Task: estimate the LMBJ result for Mg10SeSTe8 [C222].
Answer: calculated bandgap 3.2 eV

Q: What does r²SCAN give for F substituting for O (5-fold site) in Rb2Sb2Al2O7 [P-3m1] (1 in 14) (remark: doubtful: two programs disagree under PBEsol)?
A: The maximum site-projected spin moment is 0.310 μB.

Q: What does SOGGA give for vanadium at the Ta position (site 2 of 2) in Ta2W3TiC6 [P4mm] (1 in 8) (remark: doubtful: it includes the strain energy of another functional's geometry)?
A: The energy of substitution is 0.1 eV.

Q: What does r²SCAN give for a neutral Sn vacancy (V_{Sn}) in AgCuNiSn [P2_1/m] (32-atom cell)?
A: The average nearest-neighbor outward relaxation at the defect site is -0.293 angstrom and the largest atomic shift in the host crystal is 2.543 angstrom.

Task: estimate the HSE result for Pd2Te3 [P-3m1].
Answer: calculated bandgap 0.0 eV

Task: estimate the r2SCAN+rVV10 result for AcScTeO6 [P312].
Answer: volume 15 Å³/atom

Q: What does HSE give for the (010) surface of GeS2 [Fdd2] (15.0 Å film)?
A: The calculated bandgap is 2.7 eV.
As measured, bulk GeS2 (amorphous, glass) has an optical gap of 3.2 eV (approximate).

Q: What does HSE give for the (11-20) surface plane of AgZn2Ga [R3m] (8.7 Å film)?
A: The work function is 4.1 eV.

Q: What does vdW-DF3-opt1 give for a neutral Ge vacancy (V_{Ge}) (site 1 of 7) in Ge7S2Te5 [Cm] (56-atom cell, from the pure elements) (remark: doubtful: it includes the strain energy of another functional's geometry)?
A: The defect formation energy is 0.8 eV.

Task: estimate the GGA-PBEsol result for ordered Ta2Te2.5Se0.5 [Pm].
Answer: volume 23 Å³/atom

Q: What does r2SCAN+SOC give for a neutral Ca-on-Ir antisite defect (Ca_{Ir}) in CaIr4Zn8 [I4/mmm] (26-atom cell)?
A: The mean density of states in a window of roughly ±0.4 eV centred on EF is 0.401 states/eV per atom.

Task: estimate the r²SCAN result for CsRb3Ge2Cl6Br2 [Amm2] (remark: doubtful).
Answer: directionally averaged hole effective mass (harmonic mean) 0.218 m_0

Task: estimate the BEEF-vdW result for CaVB4 [P6/mmm].
Answer: mean density of states in a window of roughly ±0.2 eV centred on EF 0.394 states/eV per atom

Q: What does r²SCAN give for the (010) surface plane of Hf2Ti3Ge4 [P2_1/c] (6.8 Å film)?
A: The work function is 3.4 eV.

Q: What does GGA-PBEsol give for Bi substituting for Sb in Hf6InSb [Pm-3] (1 in 4)?
A: The mean density of states in a window of roughly ±0.4 eV centred on EF is 1.068 states/eV per atom.

Task: estimate the SG4 result for Lu at the La position (Lu_{La}) in LaCN2F [Cmcm] (1 in 6).
Answer: calculated largest eigenvalue gap in the neighborhood of the Fermi level 2.624 eV and calculated energy gap between occupied and unoccupied states 2.624 eV

Task: estimate the HSE result for the (010) surface plane of Na2AgCl3 [Immm] (11.1 Å film).
Answer: electron affinity (EA) 2.3 eV

Task: estimate the GGA-PBEsol result for P at the N position (P_{N}) (site 1 of 6) in Hf3Zr2TaN6 [P3m1] (4.17% P).
Answer: mean density of states in a window of roughly ±0.4 eV centred on EF 0.291 states/eV per atom

Task: estimate the DFT-LDA result for the (100) surface of Ti2NbGe2 [P4/mbm] (13.6 Å film).
Answer: mean density of states in a window of roughly ±0.2 eV centred on EF 0.817 states/eV per atom

Q: What does GGA-PBEsol give for a neutral Zr vacancy in Zr2Co2Al [Immm] (30-atom cell)?
A: The mean density of states in a window of roughly ±0.4 eV centred on EF is 0.902 states/eV per atom.

Q: What does PBEsol+DMFT give for TaCr3S8 [R-3m]?
A: The maximum PM-phase persistent d-shell moment is 2.677 μB and the largest equal-time local magnetic moment of any d shell is 3.024 μB.

Task: estimate the r2SCAN+SOC result for the (100) surface of SrPtZn [P4/nmm] (8.7 Å film).
Answer: work function 3.1 eV

Task: estimate the DFT-LDA result for La3RhO7 [Cmcm] (remark: doubtful: it includes the strain energy of another functional's geometry).
Answer: formation energy per atom -3.0 eV/atom

Q: What does r²SCAN give for a neutral Cl vacancy (V_{Cl}) in Y3O4Cl [Cmcm] (32-atom cell)?
A: The total spin moment ms of the cell is 1 μB and the maximum site-projected spin moment is 0.018 μB.

Task: estimate the HSE result for the (110) surface plane of manganese aluminum (MnAl) [Pm-3m] (10.3 Å film).
Answer: calculated bandgap 0.0 eV

Q: What does HSE give for neutral interstitial N (N_{i}) in LaAl2Si2 [P-3m1] (45-atom cell)?
A: The mean density of states in a window of roughly ±0.4 eV centred on EF is 0.268 states/eV per atom.

Q: What does HSE give for AlInV2O8 [C2/m] (remark: doubtful: it includes the strain energy of another functional's geometry)?
A: The enthalpy of mixing ΔH_mix from the Cmcm end members InVO4 and AlVO4 is -3.271 meV atom⁻¹.

Task: estimate the HSE result for the neutral Cd self-interstitial (Cd_{i}) in AgCd3PS6 [Cc] (44-atom cell, from the pure elements) (remark: doubtful: it includes the strain energy of another functional's geometry).
Answer: defect formation energy 1.2 eV

Q: What does HISS give for tausonite (STO)?
A: The calculated largest eigenvalue gap in the neighborhood of the Fermi level is 4.048 eV and the calculated energy gap between occupied and unoccupied states is 4.048 eV.
When it is measured, the band gap is 3.2 eV (cubic perovskite).

Q: What does optPBE-vdW give for the (001) surface of Ba2NbO4 [I4/mmm] (6.6 Å film) (remark: doubtful: it includes the strain energy of another functional's geometry)?
A: The surface energy per unit area is 0.5 J m-2.

Q: What does PBE0-1/3 give for Ga at the Co position (Ga_{Co}) in NaH3Co2Mo2O10 [C2/m] (1 in 4)?
A: The total spin moment ms of the cell is 8 μB and the maximum site-projected spin moment is 2.737 μB.

Q: What does GGA-PBEsol give for the (101) surface plane of Fe4CoGa [P4/mmm] (10.8 Å film)?
A: The work function is 4.2 eV.